First-principles data

Co3Fe9La2P7 in P-6, #174 by PBE => ΔHf -0.65 eV/atom